Calculated properties

| Crystal | Symmetry | Theory | Shear modulus [GPa] | Young's modulus [GPa] | Poisson ratio | Density [g/cm³] | Hydrostatic bulk modulus [GPa] | Universal anisotropy index |
|---|---|---|---|---|---|---|---|---|
| Sr2Rh5Si4 | Fmmm, no. 69 | DFT-r2SCAN | 58.6 | 152 | 0.30 | 6.79 | 121 | 0.63 |